First-principles data

Calculations on a Ga atom (bonded to 4 O; 3.57 Å from the defect) at an O vacancy (charge +2; the missing O was bonded to 3 In and 1 Ga; nearest metals In at 2.2 Å, Ga at 2.2 Å, In at 2.4 Å, In at 2.9 Å and Zn at 3.5 Å) in InGaZnO4 in the amorphous phase with LAK on r2SCAN geometries (remark: such values missed their lab check; a learned potential made the glass) yield a ⁷¹Ga QCC (C_Q) of 12.2 MHz.